Calculated properties

[r²SCAN] Ge-I, Rh at a substitutional site, minimum-energy configuration at every charge state: relaxation volume (charge +1, Fermi level at the valence band top) = -3.3 Å³, relaxation volume (charge +1, Fermi level at the conduction band bottom) = 4.2 Å³, slope of the formation energy with tensile biaxial strain in the (001) plane (charge +1, Fermi level at the valence band top) = 19 meV/%, slope of the formation energy with tensile strain under uniaxial stress along [110] (charge +1, Fermi level at the valence band top) = 9 meV/%